Simulation summary

formula, functional, shortest distance across [Å], interface dipole [eV]
Ni₃S₂ (01-12)/AlAs (110) interface, r2SCAN+rVV10, 2.34, 0.151
CrB (010)/cubic GeTe (100) interface, r2SCAN+rVV10, 2.32, -0.152
Pt (100)/NdS₂ (100) interface, r2SCAN+rVV10, 2.37, 0.883
Nb (110)/AlAs (110) interface, r2SCAN+rVV10, 2.61, 0.223
Fm-3m TiN(100) on Pnma ThS2(100), r2SCAN+rVV10, 2.54, -2.25
Fm-3m NiSi2(110) on Pn-3m SiC2N4(110), r2SCAN+rVV10, 1.87, 0.375
P4/mmm TaRu(101) on F-43m InSb(100), r2SCAN+rVV10, 2.61, 0.327
Sb (0001)/Bi₂O₂Se (103) interface, r2SCAN+rVV10, 3.16, -0.00723